NbReO4Cl4 (C2); r²SCAN+rVV10; mass per unit volume 3.84 g/cm³; formation energy with respect to competing phases 25 meV atom⁻¹; atomization energy per atom 4.84 eV/atom